Relaxed structures from a DFT study of Mo on Si's site near the interface of amorphous SiO2 on monolayer MoS2

They can include metastable forms and reference structures, such as a clean host or a free molecule. Learned potentials proposed many of the starting structures, and made any amorphous part.

A periodic cell (H8Mo17O86S32Si40, charge -2), relaxed in r2SCAN+rVV10:
183
Lattice="12.6898 0 0 0 10.9897 0 0 0 22.2049" pbc="T T T"
S 0.5 0.189 1.379
S 3.67 0.187 1.385
S 6.855 0.193 1.373
S 10.022 0.182 1.391
S 2.084 2.942 1.391
S 5.263 2.932 1.391
S 8.435 2.938 1.397
S 11.605 2.937 1.394
S 0.503 5.681 1.399
S 3.676 5.672 1.375
S 6.849 5.672 1.413
S 10.04 5.679 1.398
S 2.076 8.432 1.398
S 5.256 8.426 1.397
S 8.437 8.422 1.388
S 11.595 8.428 1.405
Mo 0.497 2.005 2.94
Mo 3.673 2.018 2.938
Mo 6.842 2.003 2.943
Mo 10.019 2.014 2.946
Mo 2.11 4.779 2.949
Mo 5.239 4.761 2.946
Mo 3.657 7.48 2.939
Mo 6.856 7.51 2.944
Mo 2.073 10.27 2.942
Mo 5.279 10.285 2.933
Mo 8.417 10.258 2.936
Mo 11.622 10.274 2.949
Mo 8.464 4.772 2.954
Mo 11.601 4.768 2.951
Mo 0.497 7.509 2.955
Mo 10.008 7.493 2.953
S 0.508 0.193 4.507
S 3.674 0.189 4.488
S 6.851 0.187 4.504
S 10.007 0.176 4.484
S 2.088 2.933 4.491
S 5.259 2.929 4.494
S 8.433 2.929 4.5
S 11.612 2.935 4.485
S 0.502 5.679 4.51
S 3.68 5.679 4.513
S 6.847 5.674 4.495
S 10.032 5.68 4.52
S 2.089 8.434 4.494
S 5.254 8.428 4.466
S 8.429 8.431 4.499
S 11.598 8.429 4.505
H 4.982 9.079 6.564
H 11.501 6.451 6.876
O 11.157 1.356 7.118
H 11.076 0.426 7.347
O 4.717 9.514 7.39
O 11.077 3.902 7.719
H 10.352 8.279 7.742
O 11.121 6.562 7.759
O 0.736 2.638 7.937
O 9.852 9.106 7.852
O 7.319 9.799 8.044
Si 11.789 2.492 8.054
Si 5.773 10.038 8.47
Si 10.941 5.214 8.657
O 5.437 0.603 8.793
Si 8.547 9.053 8.797
O 3.218 2.078 8.905
Si 1.657 2.267 9.227
O 8.165 7.535 9.221
O 9.469 5.26 9.33
O 5.62 3.097 9.482
Si 4.684 1.79 9.556
O 11.511 2.173 9.647
O 6.757 5.369 9.556
O 1.042 0.855 9.815
O 12.106 5.122 9.781
Si 8.175 6.075 9.876
O 5.626 9.226 9.867
O 8.821 9.847 10.184
Si 5.666 4.466 10.329
O 4.187 5.102 10.308
O 1.417 3.421 10.366
Si 12.256 1.013 10.499
O 1.771 6.011 10.477
O 11.31 10.689 10.489
Si 0.692 4.829 10.716
O 3.789 7.616 10.773
Si 3.253 6.151 11.089
Si 4.653 8.911 11.091
Si 9.808 10.675 11.12
O 9.29 1.232 11.227
O 4.514 1.536 11.153
O 3.597 10.116 11.325
O 8.226 6.031 11.5
O 5.991 4.297 11.918
O 12.554 1.427 12.041
O 10.676 5.916 12.061
Si 3.865 0.476 12.179
O 0.301 4.925 12.307
O 7.105 2.062 12.436
O 9.242 3.642 12.356
O 5.579 8.72 12.417
Si 8.732 2.104 12.475
Si 9.252 5.274 12.484
O 0.851 10.018 12.536
O 9.817 10.049 12.621
O 2.473 1.09 12.715
O 3.239 5.904 12.701
O 12.656 7.539 12.78
Si 0.946 0.609 12.929
Si 12.014 6.061 12.952
Si 6.184 3.217 13.098
O 4.891 0.054 13.367
Si 0.801 8.716 13.493
Si 5.881 9.777 13.618
O 7.408 10.269 13.64
O 4.776 2.717 13.737
O 2.328 8.182 13.718
O 9.163 1.278 13.818
Si 8.968 10.639 13.891
O 8.992 5.689 14.017
Si 2.886 6.696 14.068
O 7.026 3.791 14.37
O 0.548 0.803 14.469
O 11.562 5.911 14.5
O 1.713 5.968 14.936
O 0.156 9.211 14.905
O 4.226 6.792 14.977
O 5.56 9.067 15.021
Si 10.08 6.033 15.176
Si 4.186 2.772 15.255
O 2.991 3.828 15.266
O 9.506 10.026 15.255
Si 0.357 10.659 15.622
O 3.631 1.339 15.742
O 9.664 7.472 15.746
Si 4.876 7.922 15.932
Si 6.924 3.53 15.974
Si 1.951 4.791 16.031
O 5.352 3.265 16.27
O 10.048 4.892 16.322
O 7.787 2.23 16.442
O 11.833 0.163 16.506
O 0.646 3.923 16.458
Si 9.397 8.923 16.455
O 1.724 10.644 16.48
O 7.488 4.795 16.812
O 3.733 8.641 16.831
Si 2.75 0.788 16.986
O 5.97 7.324 16.976
O 7.858 9.072 17.012
O 2.59 5.395 17.396
Si 8.965 4.802 17.528
O 10.389 9.178 17.638
O 1.97 2.009 17.694
O 9.727 0.97 17.781
Si 0.69 3.019 17.832
Si 11.319 0.74 17.928
Si 8.502 1.99 17.906
O 3.721 0.058 18.047
Si 6.772 8.36 17.972
O 12.025 2.218 18.092
Si 3.995 9.459 18.217
O 0.444 8.239 18.299
O 9.085 3.434 18.372
O 9.239 6.076 18.436
O 5.591 9.347 18.55
H 6.994 0.646 18.921
O 7.407 1.511 18.992
O 1.064 4.04 19.039
Si 2.302 5.108 18.99
O 11.761 10.814 19.179
O 7.503 7.779 19.279
O 2.966 8.859 19.312
Mo 11.521 8.884 19.258
Si 1.56 8.042 19.456
H 3.865 3.636 19.675
O 3.62 4.56 19.738
O 1.926 6.492 19.715
Si 8.841 6.957 19.733
O 10.132 7.887 20.079
O 0.621 8.646 20.677
O 8.473 5.924 20.898
H 7.833 6.1 21.599
H 0.89 8.787 21.599

A periodic cell (H8Mo17O86S32Si40), relaxed in r2SCAN+rVV10:
183
Lattice="12.6898 0 0 0 10.9897 0 0 0 22.2049" pbc="T T T"
S 2.309 2.715 1.531
S 5.482 2.709 1.533
S 8.654 2.704 1.53
S 11.827 2.71 1.525
S 7.064 5.448 1.537
S 0.726 5.462 1.533
S 3.893 5.453 1.536
S 10.243 5.456 1.531
S 5.481 8.204 1.534
S 8.656 8.215 1.535
S 11.82 8.203 1.538
S 10.238 10.947 1.529
S 0.72 10.954 1.534
S 3.891 10.953 1.532
S 7.063 10.952 1.533
S 2.313 8.203 1.56
Mo 0.725 1.796 3.086
Mo 3.895 1.796 3.086
Mo 7.069 1.793 3.09
Mo 10.241 1.791 3.085
Mo 2.309 4.542 3.095
Mo 5.478 4.537 3.093
Mo 8.658 4.535 3.086
Mo 11.827 4.545 3.082
Mo 0.718 7.287 3.098
Mo 3.899 7.28 3.094
Mo 7.076 7.287 3.082
Mo 10.235 7.287 3.09
Mo 2.307 10.045 3.097
Mo 5.477 10.04 3.09
Mo 8.649 10.035 3.09
Mo 11.824 10.037 3.092
S 2.309 2.708 4.647
S 5.481 2.707 4.649
S 8.659 2.705 4.648
S 11.83 2.721 4.624
S 7.072 5.454 4.642
S 10.237 5.452 4.641
S 5.491 8.196 4.631
S 8.649 8.201 4.648
S 10.23 10.948 4.636
S 3.892 10.963 4.646
S 7.063 10.953 4.65
S 0.716 5.455 4.653
S 3.896 5.452 4.653
S 2.31 8.207 4.651
S 11.819 8.205 4.651
S 0.718 10.96 4.652
H 4.989 8.746 6.908
O 11.126 1.333 7.16
H 11.852 6.676 7.182
O 4.715 9.512 7.422
H 10.828 0.499 7.538
O 11.007 3.937 7.674
O 11.068 6.621 7.74
H 10.288 8.329 7.695
O 9.753 9.14 7.756
O 0.651 2.697 7.912
Si 11.711 2.534 8.062
O 7.285 9.905 8.089
Si 5.734 10.116 8.518
Si 10.882 5.252 8.618
O 5.314 0.67 8.719
O 3.133 2.157 8.819
Si 8.495 9.063 8.77
O 8.05 7.543 9.094
Si 1.586 2.341 9.2
O 9.393 5.304 9.23
Si 4.57 1.846 9.517
O 5.537 3.127 9.457
O 6.677 5.392 9.474
O 11.431 2.238 9.651
O 12.054 5.153 9.728
O 0.982 0.937 9.811
Si 8.091 6.099 9.792
O 5.613 9.38 9.951
O 4.112 5.154 10.243
O 8.865 9.711 10.2
O 1.372 3.497 10.335
Si 5.587 4.512 10.276
O 1.708 6.097 10.399
Si 12.198 1.086 10.502
O 11.281 10.743 10.472
O 3.765 7.683 10.645
Si 0.645 4.906 10.674
Si 3.196 6.236 11.003
O 9.146 1.156 11.143
O 4.34 1.577 11.099
Si 4.569 8.979 11.097
Si 9.784 10.646 11.103
O 3.476 10.147 11.347
O 8.18 6.046 11.411
O 5.929 4.366 11.86
O 12.477 1.535 12.037
O 10.619 5.942 11.985
O 9.194 3.606 12.11
Si 3.749 0.527 12.174
O 0.263 5.024 12.263
Si 9.213 5.223 12.34
O 7.013 2.109 12.378
Si 8.639 2.101 12.357
O 5.454 8.748 12.443
O 0.695 10.121 12.544
O 3.186 6.031 12.619
O 9.824 10.073 12.626
O 2.376 1.121 12.79
O 12.541 7.631 12.752
Si 11.94 6.135 12.896
Si 0.821 0.699 12.962
Si 6.114 3.283 13.037
O 4.85 0.14 13.309
Si 0.69 8.802 13.473
O 7.371 10.303 13.549
O 2.232 8.297 13.644
Si 5.826 9.858 13.574
O 9.096 1.329 13.733
O 4.699 2.806 13.672
Si 8.918 10.692 13.837
O 8.962 5.443 13.909
Si 2.813 6.82 13.98
O 6.947 3.858 14.31
O 11.469 5.981 14.442
O 0.343 0.883 14.492
O 1.631 6.08 14.829
O 4.149 6.933 14.897
O 0.083 9.271 14.92
Si 9.955 6.02 15.04
O 5.548 9.203 15.014
Si 4.113 2.901 15.185
O 2.891 3.924 15.165
O 9.42 10.101 15.247
O 9.298 7.472 15.333
Si 0.294 10.717 15.637
O 3.602 1.465 15.701
Si 6.832 3.664 15.914
Si 1.868 4.906 15.921
Si 4.809 8.043 15.86
O 5.252 3.45 16.209
Si 9.318 8.813 16.229
O 7.66 2.347 16.406
O 0.569 4.041 16.386
O 9.991 5.082 16.354
O 1.719 10.747 16.383
O 11.839 0.108 16.685
O 7.425 4.921 16.756
O 3.679 8.764 16.771
Si 2.707 0.907 16.922
O 5.912 7.426 16.889
O 7.982 9.027 17.139
O 10.611 8.551 17.176
O 2.521 5.532 17.272
Si 8.876 4.938 17.519
O 9.663 1.119 17.641
O 1.888 2.108 17.624
Si 8.408 2.107 17.84
Si 0.652 3.16 17.766
Si 11.232 0.931 17.942
Si 6.698 8.411 17.926
O 3.668 0.188 18.002
O 11.976 2.368 18.069
Si 3.977 9.595 18.139
O 8.987 3.548 18.336
O 5.591 9.515 18.413
O 9.107 6.169 18.513
O 0.416 8.874 18.459
H 6.841 0.786 18.784
Mo 11.259 9.172 18.827
Si 2.179 5.357 18.863
O 7.377 1.566 18.958
O 1.034 4.19 18.959
O 11.441 0.027 19.295
O 7.225 7.724 19.287
O 3.024 8.957 19.273
H 4.01 4.208 19.447
O 1.621 6.728 19.48
Si 1.535 8.341 19.528
O 3.508 4.984 19.705
Si 8.71 7.2 19.694
O 9.79 8.424 19.739
O 0.957 8.857 20.948
O 8.7 6.503 21.143
H 7.957 5.951 21.407
H 1.439 8.636 21.755

A periodic cell (H8Mo17O86S32Si40, charge +2), relaxed in r2SCAN+rVV10:
183
Lattice="12.6898 0 0 0 10.9897 0 0 0 22.2049" pbc="T T T"
S 0.887 0.007 1.447
S 10.398 0.005 1.446
S 11.988 2.753 1.446
S 0.891 5.497 1.448
S 2.475 8.247 1.449
S 11.996 8.247 1.448
S 4.058 0.006 1.453
S 7.225 0.007 1.456
S 5.643 2.749 1.46
S 8.814 2.748 1.455
S 2.474 2.755 1.451
S 4.058 5.494 1.456
S 7.216 5.487 1.475
S 10.404 5.49 1.451
S 5.643 8.247 1.453
S 8.811 8.252 1.45
Mo 0.886 1.839 3.001
Mo 4.055 1.836 3.008
Mo 7.231 1.835 3.014
Mo 10.404 1.835 3.005
Mo 2.471 4.582 3.009
Mo 5.635 4.576 3.019
Mo 8.821 4.577 3.009
Mo 11.99 4.587 3
Mo 0.891 7.327 3.003
Mo 4.058 7.327 3.005
Mo 7.231 7.331 3.006
Mo 10.396 7.325 2.995
Mo 2.471 10.081 3.005
Mo 5.64 10.079 3.011
Mo 8.813 10.075 3.004
Mo 11.989 10.084 3
S 11.992 2.761 4.543
S 11.986 8.245 4.548
S 10.398 10.987 4.547
S 0.882 0.009 4.559
S 4.053 0.008 4.562
S 7.229 0.001 4.567
S 5.641 2.745 4.571
S 8.824 2.748 4.568
S 2.468 2.75 4.564
S 0.883 5.499 4.562
S 4.052 5.499 4.569
S 7.232 5.497 4.564
S 10.403 5.501 4.558
S 2.472 8.248 4.559
S 5.647 8.242 4.558
S 8.817 8.241 4.557
O 11.128 1.42 7.092
H 4.653 8.588 7.181
O 4.56 9.51 7.433
H 10.764 0.606 7.458
H 11.957 6.856 7.546
O 10.983 4.001 7.69
H 10.197 8.351 7.701
O 9.652 9.157 7.719
O 11.055 6.685 7.836
O 0.629 2.747 7.935
O 7.155 9.858 8.016
Si 11.686 2.59 8.055
Si 5.626 10.096 8.503
O 5.257 0.665 8.688
Si 10.837 5.29 8.67
Si 8.396 9.1 8.738
O 3.095 2.167 8.874
O 8.007 7.582 9.138
Si 1.543 2.348 9.229
O 9.333 5.328 9.251
Si 4.553 1.844 9.521
O 5.517 3.131 9.468
O 6.618 5.42 9.506
O 11.373 2.241 9.626
O 0.917 0.935 9.798
O 11.998 5.155 9.789
Si 8.035 6.131 9.813
O 5.543 9.353 9.939
O 8.728 9.864 10.123
Si 5.546 4.51 10.3
O 4.056 5.122 10.289
O 1.31 3.479 10.387
Si 12.13 1.084 10.48
O 1.657 6.08 10.465
O 11.196 10.751 10.463
Si 0.591 4.889 10.726
O 3.725 7.649 10.71
O 4.391 1.544 11.108
Si 3.15 6.202 11.06
Si 4.527 8.96 11.114
Si 9.686 10.711 11.067
O 9.135 1.255 11.173
O 8.116 6.092 11.435
O 3.437 10.134 11.353
O 5.891 4.369 11.891
O 12.414 1.504 12.028
O 10.562 5.98 12.032
Si 3.724 0.522 12.158
O 9.128 3.683 12.261
O 0.198 5.005 12.316
O 6.976 2.119 12.422
Si 8.602 2.155 12.406
Si 9.136 5.31 12.399
O 5.411 8.754 12.471
O 0.714 10.108 12.546
O 9.672 10.085 12.577
O 2.348 1.17 12.701
O 3.136 5.988 12.682
O 12.526 7.623 12.776
Si 0.818 0.703 12.907
Si 11.896 6.14 12.922
Si 6.068 3.29 13.069
O 4.75 0.129 13.361
Si 0.686 8.792 13.474
Si 5.725 9.85 13.626
O 7.264 10.319 13.646
O 4.657 2.81 13.72
O 2.211 8.264 13.714
O 9.043 1.339 13.767
Si 8.819 10.713 13.811
O 8.861 5.668 13.953
Si 2.777 6.776 14.041
O 6.91 3.86 14.354
O 0.431 0.903 14.468
O 11.43 6.004 14.48
O 1.603 6.052 14.928
O 0.053 9.285 14.912
O 4.113 6.869 14.972
Si 9.933 6.031 15.095
O 5.429 9.182 15.071
Si 4.076 2.857 15.232
O 9.355 10.092 15.212
O 2.864 3.891 15.286
Si 0.294 10.738 15.584
O 3.547 1.414 15.733
O 9.406 7.464 15.674
Si 6.793 3.615 15.946
Si 4.762 7.989 15.923
Si 1.84 4.882 16.015
O 5.227 3.366 16.268
O 9.948 4.959 16.309
Si 9.165 8.92 16.273
O 7.637 2.298 16.438
O 11.77 0.182 16.548
O 0.543 4.01 16.497
O 1.635 10.713 16.483
O 7.386 4.861 16.817
O 3.618 8.644 16.887
Si 2.679 0.857 16.966
O 5.899 7.408 16.956
O 7.825 9.142 17.151
O 2.464 5.511 17.393
O 10.414 9.022 17.388
Si 8.867 4.849 17.502
O 9.619 1.048 17.712
O 1.881 2.054 17.706
Si 11.202 0.931 17.836
Si 8.361 2.062 17.876
Si 0.652 3.103 17.85
O 3.65 0.114 18.032
Si 6.643 8.4 18.01
O 11.969 2.3 18.162
O 0.284 8.384 18.198
Si 3.876 9.517 18.224
O 8.997 3.484 18.357
O 9.168 6.11 18.459
O 5.458 9.351 18.625
H 6.641 0.909 18.773
Mo 11.365 9.012 18.905
O 7.347 1.519 19.003
Si 2.192 5.235 18.978
O 1.027 4.097 19.077
O 11.461 10.819 19.109
O 7.397 7.78 19.31
O 2.752 8.99 19.308
Si 1.395 8.146 19.431
H 4.041 4.095 19.546
O 1.642 6.599 19.681
Si 8.777 7.039 19.703
O 3.534 4.873 19.789
O 10.104 8.09 19.855
O 0.263 8.754 20.511
O 8.732 6.284 21.1
H 0.193 8.621 21.476
H 7.917 6.033 21.554

A periodic cell (H8Mo17O86S32Si40, net moment 2 μB), relaxed in r2SCAN+rVV10:
183
Lattice="12.6898 0 0 0 10.9897 0 0 0 22.2049" pbc="T T T"
S 0.53 0.057 1.407
S 3.708 0.058 1.401
S 6.883 0.056 1.409
S 10.053 0.053 1.412
S 2.122 2.807 1.404
S 5.299 2.802 1.409
S 8.471 2.8 1.412
S 11.638 2.806 1.407
S 3.709 5.542 1.405
S 6.877 5.537 1.42
S 10.062 5.544 1.419
S 0.536 5.552 1.411
S 2.118 8.298 1.411
S 5.299 8.295 1.403
S 8.473 8.301 1.41
S 11.634 8.298 1.417
Mo 0.539 1.889 2.961
Mo 3.709 1.888 2.959
Mo 6.884 1.885 2.969
Mo 10.056 1.885 2.97
Mo 2.124 4.634 2.967
Mo 5.292 4.63 2.97
Mo 8.474 4.629 2.97
Mo 11.642 4.637 2.969
Mo 0.535 7.381 2.97
Mo 3.709 7.374 2.956
Mo 6.889 7.378 2.959
Mo 10.05 7.377 2.97
Mo 2.123 10.135 2.961
Mo 5.293 10.132 2.96
Mo 8.466 10.126 2.969
Mo 11.639 10.132 2.972
S 0.539 0.06 4.523
S 3.706 0.061 4.515
S 6.875 0.052 4.525
S 10.046 0.052 4.522
S 2.125 2.8 4.52
S 5.293 2.797 4.525
S 8.471 2.798 4.53
S 11.647 2.811 4.51
S 6.883 5.548 4.522
S 10.053 5.547 4.531
S 0.537 5.551 4.53
S 3.708 5.551 4.523
S 2.127 8.301 4.516
S 5.298 8.288 4.499
S 8.464 8.293 4.527
S 11.637 8.297 4.528
H 4.911 8.919 6.764
O 11.242 1.359 7.106
H 11.902 6.651 7.242
O 4.708 9.689 7.306
H 10.906 0.531 7.465
O 11.071 3.943 7.704
H 10.322 8.329 7.739
O 11.126 6.614 7.81
O 9.787 9.141 7.773
O 0.734 2.71 7.942
O 7.284 9.841 8.024
Si 11.791 2.539 8.061
Si 5.746 10.106 8.47
Si 10.929 5.238 8.678
O 5.423 0.661 8.809
Si 8.514 9.087 8.771
O 3.203 2.12 8.892
Si 1.647 2.309 9.236
O 8.143 7.567 9.18
O 9.438 5.296 9.289
O 5.594 3.159 9.473
O 6.731 5.421 9.544
Si 4.663 1.853 9.568
O 11.485 2.203 9.635
O 1.021 0.891 9.793
O 12.09 5.107 9.796
O 5.57 9.225 9.813
Si 8.153 6.116 9.859
O 8.81 9.869 10.152
Si 5.643 4.523 10.331
O 4.169 5.169 10.309
O 1.409 3.44 10.393
Si 12.238 1.041 10.487
O 1.74 6.036 10.479
O 11.288 10.721 10.458
Si 0.677 4.845 10.744
O 3.723 7.678 10.784
Si 3.22 6.2 11.096
Si 4.617 8.96 11.073
Si 9.788 10.705 11.095
O 9.249 1.253 11.196
O 4.486 1.614 11.161
O 3.589 10.19 11.295
O 8.226 6.074 11.478
O 5.976 4.349 11.916
O 12.53 1.458 12.027
O 10.668 5.955 12.06
Si 3.846 0.535 12.177
O 9.23 3.67 12.3
O 0.286 4.954 12.331
O 7.083 2.108 12.437
Si 8.711 2.139 12.444
O 5.567 8.783 12.382
Si 9.244 5.298 12.457
O 0.828 10.06 12.544
O 9.806 10.078 12.594
O 2.451 1.133 12.719
O 3.21 5.951 12.708
O 12.646 7.573 12.799
Si 0.923 0.652 12.925
Si 11.999 6.099 12.963
Si 6.164 3.267 13.096
O 4.877 0.107 13.357
Si 0.785 8.759 13.502
Si 5.872 9.831 13.59
O 7.402 10.314 13.623
O 4.755 2.773 13.739
O 2.315 8.238 13.734
O 9.162 1.319 13.788
Si 8.962 10.683 13.858
O 8.973 5.667 14
Si 2.869 6.749 14.073
O 7 3.844 14.373
O 0.518 0.858 14.467
O 11.533 5.952 14.511
O 0.134 9.261 14.916
O 1.695 6.029 14.951
O 4.216 6.835 14.978
O 5.559 9.114 14.993
Si 10.04 6.046 15.159
O 9.515 10.07 15.225
Si 4.164 2.827 15.253
O 2.96 3.873 15.278
Si 0.346 10.714 15.614
O 3.616 1.391 15.745
O 9.565 7.488 15.693
Si 4.879 7.975 15.906
Si 6.894 3.586 15.971
Si 1.932 4.849 16.035
O 5.322 3.326 16.279
O 10.024 4.948 16.349
O 7.75 2.275 16.435
Si 9.376 8.944 16.386
O 11.838 0.211 16.536
O 0.625 3.992 16.487
O 1.708 10.69 16.483
O 7.463 4.838 16.833
O 3.741 8.697 16.817
Si 2.733 0.839 16.981
O 5.987 7.398 16.953
O 7.885 9.167 17.027
O 2.581 5.453 17.405
Si 8.94 4.838 17.547
O 10.459 9.083 17.531
O 1.943 2.05 17.7
O 9.7 1.011 17.756
Si 0.687 3.081 17.848
Si 11.292 0.844 17.909
Si 8.46 2.025 17.889
Si 6.779 8.434 17.948
O 3.7 0.111 18.053
O 12.01 2.292 18.132
Si 4.007 9.518 18.193
O 0.479 8.236 18.279
O 9.052 3.459 18.382
O 9.214 6.077 18.51
O 5.601 9.42 18.536
H 6.871 0.721 18.815
O 7.384 1.516 18.983
Si 2.318 5.148 18.992
O 1.079 4.087 19.066
Mo 11.583 8.97 19.102
O 11.669 10.868 19.174
O 7.505 7.835 19.254
O 2.989 8.888 19.297
H 4.066 3.81 19.412
Si 1.606 8.063 19.451
O 3.65 4.612 19.734
Si 8.879 7.09 19.723
O 1.932 6.52 19.759
O 10.182 8.01 20.019
O 0.625 8.719 20.621
O 8.563 6.299 21.099
H 7.683 5.929 21.211
H 0.768 8.682 21.575

A periodic cell (H8Mo17O86S32Si40), relaxed in r2SCAN+rVV10:
183
Lattice="12.6898 0 0 0 10.9897 0 0 0 22.2049" pbc="T T T"
S 2.17 2.708 1.383
S 5.345 2.704 1.397
S 8.513 2.702 1.399
S 11.68 2.707 1.385
S 3.755 5.445 1.394
S 6.918 5.44 1.415
S 10.103 5.447 1.405
S 0.582 5.453 1.389
S 2.17 8.192 1.389
S 5.344 8.196 1.395
S 8.514 8.204 1.403
S 11.674 8.193 1.396
S 0.576 10.937 1.382
S 3.756 10.945 1.385
S 6.928 10.947 1.399
S 10.093 10.942 1.394
Mo 0.584 1.789 2.934
Mo 3.753 1.787 2.942
Mo 2.168 4.534 2.948
Mo 11.688 4.538 2.948
Mo 0.581 7.282 2.947
Mo 3.752 7.276 2.947
Mo 2.169 10.029 2.941
Mo 5.338 10.033 2.949
Mo 11.681 10.028 2.95
Mo 6.928 1.786 2.957
Mo 10.102 1.786 2.952
Mo 5.334 4.53 2.961
Mo 8.518 4.529 2.959
Mo 6.932 7.281 2.954
Mo 10.095 7.279 2.958
Mo 8.511 10.029 2.959
S 2.164 2.699 4.499
S 5.334 2.696 4.513
S 8.519 2.698 4.516
S 11.696 2.711 4.487
S 3.747 5.449 4.511
S 6.927 5.447 4.514
S 10.102 5.446 4.515
S 0.581 5.452 4.508
S 2.167 8.201 4.501
S 5.339 8.193 4.495
S 8.511 8.197 4.519
S 11.685 8.197 4.509
S 0.583 10.95 4.497
S 6.92 10.945 4.515
S 10.097 10.944 4.507
S 3.746 10.951 4.498
H 4.958 8.884 6.79
O 11.222 1.372 7.121
H 11.853 6.652 7.202
O 4.731 9.655 7.319
H 10.899 0.539 7.482
O 11.057 3.958 7.711
O 11.099 6.626 7.8
H 10.324 8.349 7.765
O 9.8 9.167 7.812
O 0.721 2.725 7.948
O 7.296 9.87 8.044
Si 11.777 2.553 8.07
Si 5.753 10.126 8.476
Si 10.914 5.257 8.68
O 5.403 0.685 8.769
Si 8.519 9.115 8.8
O 3.193 2.149 8.902
Si 1.637 2.336 9.244
O 8.142 7.595 9.206
O 9.427 5.316 9.302
O 5.595 3.175 9.474
Si 4.66 1.869 9.558
O 11.474 2.227 9.647
O 6.722 5.448 9.552
O 1.013 0.92 9.81
O 12.078 5.141 9.795
O 5.587 9.285 9.846
Si 8.145 6.139 9.875
O 8.807 9.9 10.182
Si 5.635 4.541 10.33
O 4.156 5.175 10.3
O 1.397 3.474 10.393
Si 12.23 1.071 10.504
O 1.734 6.07 10.468
O 11.286 10.747 10.486
Si 0.668 4.882 10.74
O 3.742 7.691 10.747
O 4.503 1.606 11.15
Si 3.217 6.223 11.078
Si 4.611 8.98 11.079
Si 9.787 10.735 11.124
O 9.258 1.287 11.223
O 3.568 10.195 11.306
O 8.213 6.094 11.495
O 5.963 4.374 11.918
O 12.523 1.498 12.043
O 10.659 5.986 12.072
Si 3.838 0.549 12.171
O 9.225 3.704 12.344
O 0.283 4.997 12.327
O 7.078 2.138 12.434
O 5.537 8.788 12.404
Si 8.705 2.171 12.467
Si 9.236 5.335 12.482
O 0.823 10.1 12.543
O 9.797 10.11 12.624
O 2.449 1.175 12.695
O 3.21 5.987 12.691
O 12.632 7.616 12.8
Si 0.926 0.691 12.928
Si 11.995 6.137 12.966
Si 6.157 3.292 13.096
O 4.854 0.121 13.365
Si 0.78 8.799 13.5
Si 5.849 9.847 13.601
O 7.376 10.338 13.614
O 4.747 2.8 13.739
O 2.309 8.269 13.719
O 9.133 1.347 13.813
Si 8.931 10.711 13.875
O 8.97 5.734 14.021
Si 2.857 6.777 14.056
O 7 3.862 14.374
O 0.551 0.894 14.475
O 11.536 5.987 14.516
O 1.678 6.053 14.923
O 0.146 9.3 14.919
O 4.195 6.864 14.974
O 5.553 9.137 15.014
Si 10.051 6.091 15.177
Si 4.16 2.857 15.255
O 2.988 3.938 15.297
O 9.449 10.097 15.254
Si 0.338 10.755 15.621
O 3.575 1.43 15.73
O 9.609 7.527 15.754
Si 4.849 7.999 15.913
Si 6.901 3.594 15.973
Si 1.92 4.89 16.026
O 5.334 3.314 16.283
O 7.775 2.3 16.448
O 10.028 4.977 16.353
Si 9.356 8.984 16.425
O 11.791 0.257 16.487
O 0.627 4.005 16.464
O 1.671 10.749 16.536
O 7.46 4.858 16.827
O 3.708 8.728 16.816
Si 2.721 0.893 16.993
O 5.938 7.402 16.972
O 7.861 9.134 17.084
O 2.527 5.529 17.399
Si 8.934 4.864 17.539
O 10.403 9.243 17.586
O 1.968 2.117 17.731
O 9.706 1.044 17.816
Si 0.679 3.115 17.842
Si 11.301 0.839 17.908
Si 8.472 2.061 17.913
O 3.718 0.158 18.035
Si 6.724 8.424 17.981
O 12.022 2.295 18.117
O 0.365 8.315 18.239
Si 3.962 9.556 18.19
O 9.055 3.503 18.397
O 9.187 6.122 18.492
O 5.547 9.41 18.569
H 6.839 0.798 18.82
O 7.375 1.576 19
O 1.024 4.151 19.05
Si 2.237 5.243 18.985
O 11.739 10.866 19.149
Mo 11.467 8.957 19.183
O 7.428 7.809 19.302
O 2.886 8.982 19.274
Si 1.495 8.16 19.401
H 3.983 3.929 19.471
O 1.809 6.617 19.724
Si 8.796 7.053 19.741
O 3.566 4.745 19.758
O 10.095 8.022 20.023
O 0.521 8.806 20.607
O 8.557 6.228 21.098
H 0.804 9.473 21.247
H 7.68 5.893 21.308
